First-principles data

BiSbSe3, 2D form, bilayer, 0° twist, Se over deeper-lying Se / MS2 / calculated lowest direct bandgap: 0.552 eV
cadmium diiodide (CdI2), 2D form / LDA / calculated lowest direct bandgap: 2.499 eV
lead monoselenide (PbSe), 2D form, parallel-stacked bilayer, Pb on top of Se / LDA / calculated lowest direct bandgap: 0.904 eV
anhydrous magnesium chloride (MgCl2), 2D form, bilayer, 0° twist, Cl over deeper-lying Cl / HSEsol / calculated lowest direct bandgap: 7.224 eV
Sb2SSeTe, 2D form, parallel-stacked bilayer, Te on top of S / HSE03 (remark: doubtful: the step to a band edge, which was taken from another method's bands, may not hold here) / calculated lowest direct bandgap: 0.417 eV
moly disulfide (MoS2), 2D form, 2L, θ = 180°, S atop S / HSE06 / calculated lowest direct bandgap: 2.413 eV
indium(II) telluride (InTe), 2D form, bilayer, 180° twist, Te on top of In / optB86b-vdW / calculated lowest direct bandgap: 1.095 eV
BiSbSTe2, 2D form / HSE06 / calculated lowest direct bandgap: 1.551 eV
molybdenum(IV) telluride (MoTe2), 2D form, bilayer, one layer rotated by 180°, Te at the hollow site / PBE+D3(BJ) / calculated lowest direct bandgap: 1.155 eV
plumbous iodide (PbI2), 2D form, bilayer, 0° twist, I over deeper-lying I / HSE03 / calculated lowest direct bandgap: 3.010 eV
cadmium dichloride (CdCl2), 2D form, parallel-stacked bilayer, Cl on top of Cd / LDA / calculated lowest direct bandgap: 3.449 eV
molybdenum(IV) selenide (MoSe2), 2D form, 2L, θ = 180°, Se atop Se / HSE06 / calculated lowest direct bandgap: 2.150 eV
InGaS2, sheet / HSE06@PBE / calculated lowest direct bandgap: 2.943 eV
MoSeTe, 2D form, parallel-stacked bilayer, Te on top of Se / PBE+D3(BJ) / calculated lowest direct bandgap: 0.835 eV
WSSe, 2D form, bilayer, 180° twist, Se on top of S / LDA (VWN) / calculated lowest direct bandgap: 1.173 eV
ZrSSe, sheet, two layers, turned 180°, S over S / LDA / calculated lowest direct bandgap: 1.118 eV
PtSe2, sheet, two layers, parallel, Se over a deeper Se / HSE06@PBE / calculated lowest direct bandgap: 1.277 eV
ordered In0.5Ga0.5Se, 2D form, bilayer, one layer rotated by 180°, Se at the hollow site / PBEsol+D3(BJ) / calculated lowest direct bandgap: 1.004 eV